DFT results

Crystal & System & Functional & Remark & NQCC C_Q for ¹⁷O [MHz] \\
\hline
amorphous InGaZnO4 & O atom (bonded to 2 Ga and 2 Zn; to 1 In, 1 Ga and 2 Zn without the defect; 2.13 Å from the defect) at an O vacancy (charge +2; the missing O was bonded to 2 Ga and 1 Zn; nearest metals Zn at 1.6 Å, Ga at 2.3 Å, Ga at 2.3 Å, Ga at 2.6 Å and Ga at 3.2 Å) & LAK on r²SCAN geometries & such values missed their lab check; a learned potential made the glass; the sign means little, as η is near 1 & -2.55 \\